Calculated properties

crystal	space group	case	method	remark	substitution energy [eV]
CdZn5S3Se3	Cm	Li substituting for Zn (site 3 of 5), 1 in 15	DFT-PBEsol	-	0.2
Sc₃C₂	R3̄c	Ti_Sc, 1/18 substitution	r2SCAN+SOC	doubtful: it includes the strain energy of another functional's geometry	0.0